Computed values

crystal  symmetry  theory  shear modulus of elasticity [GPa]  elastic modulus (E) [GPa]  Poisson ratio  mass density [g cm⁻³]  K [GPa]  universal anisotropy index (5G_V/G_R + K_V/K_R − 6)
Mn3Cr(PO4)6  R3  r2SCAN+U  54.5  132  0.21  3.24  74.9  0.37